{"formula": "SrMg8Zn4", "sg": "C2/m", "xc": "mBEEF", "remark": "doubtful", "density of states N(E) averaged over approximately EF ± 0.4 eV [states/eV per atom]": 0.372}
{"formula": "Ta4AgAu", "sg": "P1", "xc": "HSE12s", "density of states N(E) averaged over approximately EF ± 0.4 eV [states/eV per atom]": 0.661}